Compound & Case & Theory & Mean oxygen-hydrogen bond length within the group before the kick [angstrom] & H-Br distance at its nearest contact with the surface (before the kick) [Å] & Q$_{Bader}$(group) before recoil [e] & net Bader charge of the kicked oxygen atom prior to recoil [e] \\
\hline
initially bare monoclinic HfO2(-111), then modified (added HBr: 10.7 per nm²) & recoil ejection of H3O from the surface, kick along the outward normal to the group H3O as a whole, which has no covalent bonds to the surface and whose O lies 1.57 Å below the highest atom, 1.31 nm² cell at 0 K & DFT-r2SCAN & 1.01 & 1.98 & 0.69 & -1.36 \\